At the HSE06+BSE level, Ra2ZrSnO6 in Fm-3m, No. 225 (under biaxial strain of -1% in the (001) plane) shows a refractive index at 589 nm with excitons of 2.186.
At the mTASK level, LuClI2 in P21/m, No. 11 (remark: doubtful) shows a hole mass (harmonic mean over directions) of 0.666 m_e.
According to PET-OMAD-S (machine-learned potential), La4Ga2Pb3Ge3 in C2, No. 5 (remark: without LO-TO splitting) has a highest zone-center phonon frequency of 224 cm-1.
At the DFT-PBEsol level, K2NaAsBr2Cl4 in I4/mmm shows a lowest optical phonon at the zone centre (negative if imaginary) of -61.47 cm⁻¹, a mean electronic relative permittivity of 3.400, a long-wavelength refractive index (mean over directions) of 1.844 and a birefringence (extraordinary less ordinary index) of 0.097.
According to DFT-PBEsol, Cu4Sn in I4/m, No. 87 (remark: without LO-TO splitting) has a highest zone-center phonon frequency of 203 cm-1.
According to DFT-HSE06, Ti2V2Pt in I4/mmm, No. 139 has a formation energy of -0.50 eV/atom.
At the r2SCAN0 level, Mg2STe in I-42d (at 1 GPa) shows a calculated smallest direct gap of 4.499 eV.
According to DFT (LDA), TeS in P63/mmc, No. 194 (remark: doubtful: it includes the strain energy of another functional's geometry) has an energy relative to the P1 structure of 203.6 meV/atom.
According to AM05, K2CaCdSb2 in P-4m2, No. 115 (ε = +2.4% along [100], all other strain components zero) has an energy relative to the unstrained cell of 2.561 meV/atom and a uniaxial stress, positive in tension of 1.027 GPa.
According to DFT-PBEsol, Al8P7As in R3m, No. 160 has a formation energy of -0.56 eV/atom.
At the r2SCAN+D3(BJ) level, BiSb3S2Te4 in R3m, No. 160 shows a hole mass (harmonic mean over directions) of 0.213 m_e.
According to DFT-PBEsol, Zr4Si4Se3S in I4mm has a shear modulus (Hill average) of 74.31 GPa, a Young's modulus (Hill average) of 182.8 GPa, a highest zone-centre vibration of the computed cell of 392.1 cm⁻¹, an energy of mixing from ZrSiS and ZrSiSe in the P4/nmm structure of 8.223 meV/atom, a Poisson's ratio (Hill average) of 0.230 and a longitudinal speed of sound in a polycrystal of 6.031 km/s.
At the DFT-PBEsol level, In3Ga2Al2Sb7 in I-4m2 shows a shear modulus (Hill average) of 25.00 GPa, a Young's modulus (Hill average) of 63.84 GPa, an elastic constant C11 of 85.38 GPa, an elastic constant C12 of 21.68 GPa, an elastic constant C13 of 36.20 GPa and an elastic constant C33 of 70.52 GPa.
At the PBEsol+D3 level, RbSnP in R3m, No. 160 shows a volume of 29.7 Å³/atom.
According to DFT-PBEsol, InAl3AsBi3 in Amm2, No. 38 has a bulk modulus of 46 GPa.
According to rev-vdW-DF2, Ti4Fe in I4/m (at 12 GPa) has a density of states within about 0.2 eV of the Fermi level of 1.196 states/eV per atom.